DFT results

Calculations on Cu in place of one Si atom 2.7 Å below the Si-terminated hexagonal MoSi2(10-11) surface with r2SCAN+rVV10 on rescaled rev-vdW-DF2 geometries (remark: the same calculation in rev-vdW-DF2 missed its lab check on pure metals) yield a substitution energy of Cu for Si relative to bulk Cu and bulk Si of 1.03 eV and an E$_{segr}$ from a like site at 4.5 Å depth to this site (negative if exothermic) of -0.15 eV.
Calculations on polar orthorhombic (Pca21) Hf0.25Zr0.75O2 with uncompensated vacancies on 6.25% of the O sites (stress-free, one quasi-random Zr24Hf8O60 cell) with LDA (remark: not checked against measurements) yield a one third of the trace of the static dielectric tensor at fixed strain of 24.4, a ⟨ε$_{∞}$⟩ of 6.78, a low-frequency dielectric constant along [100], the long axis, at constant strain of 21.5, a clamped static relative permittivity along b of 26.0 and a static dielectric constant along the polar c axis at fixed strain of 25.7.